## Mg2TeSe (No. 122)
r2SCAN results
remark: signs depend on the cell's orientation
SHG coefficient d14: -6.19 pm/V

## Co2(SeO3)F2 (No. 62)
r²SCAN+U results
rms vibrational amplitude of O in the a direction at 298 K: 0.102 Å
rms displacement u_rms of O along [010] at T = 298 K: 0.078 Å
square root of the c-axis mean-square displacement (MSD) of O at 298 K: 0.100 Å
rms vibrational amplitude of F in the a direction at 298 K: 0.083 Å
rms displacement u_rms of F along [010] at T = 298 K: 0.121 Å
square root of the c-axis mean-square displacement (MSD) of F at 298 K: 0.096 Å

## MnNb4O12 (No. 1), 300 K
r²SCAN+U results
50% thermal conductivity accumulation frequency: 61 1/cm
90% thermal conductivity accumulation frequency: 125 1/cm

## ScAl2CON (No. 166), n-type carriers
r²SCAN + SOC results
remark: The undoped crystal's own electrons and holes change the coefficient by 10 μV/K or more up to 10¹⁹ per cm³ at 600 K and up to 10²⁰ at 900 K, and the second set's often at heavier doping and lower temperature too. Those values, of which some even have their sign reversed, hang on the gap, and on giving electrons and holes the same relaxation time. r2SCAN usually makes a gap too narrow. HSE06 gives these bands a gap of 1.08 eV
S (300 K, doping 1e+18 cm⁻³): -627 uV/K
S (300 K, doping 1e+19 cm⁻³): -431 uV/K
S (300 K, doping 1e+20 cm⁻³): -240 uV/K
S (300 K, doping 1e+21 cm⁻³): -89 uV/K